DFT results

Calculations on AgTiO2 (P2/m) with r2SCAN+U yield a formation enthalpy of -2.42 eV/atom.